- orthorhombic Hf-Ir-Cu compound HfIrCu (Cmcm), (010) in-plane biaxial strain of -0.75%: r²SCAN longest Hf bond length in the first coordination shell 3.332 Å, (010) out-of-plane strain 0.876 %
- cubic Ba2TiMnO6 (barium titanium manganese oxide) (Fm-3m): r²SCAN+rVV10 (remark: not the ground state) formation energy from the elements -3.06 eV/atom
- tetragonal Sc2PSe (P4/mmm): LDA cell volume per atom 18.2 Å³ per atom
- Heusler TiCo2Si: r²SCAN lowest optical phonon frequency at Γ (imaginary shown as negative) 242.0 1/cm